Calculated properties

With PBEsol, we obtain for Co2NiCu2 in Immm a lattice parameter a of 2.475 Å, a unit cell dimension b of 3.494 Å, a unit-cell edge length c of 12.39 Å, a density of 9.414 g/cm³, an average distance from each atom to its closest neighbor of 2.446 Å and a shortest nearest-neighbor distance of 2.434 Å.